* amorphous InGaZnO4 of low density (5.24 g/cm³), O atom (bonded to 1 In, 1 Ga and 1 Zn; 3.31 Å from the defect) at interstitial H (charge -1; as H on metal; nearest metals Zn at 1.6 Å, Zn at 1.8 Å, Zn at 3.3 Å, Ga at 3.4 Å and Ga at 3.7 Å): r2SCAN meta-GGA (remark: not checked against measurements; a learned potential made the glass; usually not the lowest form at this charge; without the cell's charged background, about 0.2 eV higher per unit of positive charge; with the core hole its sign may differ) O 1s binding energy shift in the initial-state approximation, relative to the O mean in the pristine film 0.13 eV, O 1s BE shift (initial state only, same atom, defective minus pristine) 0.25 eV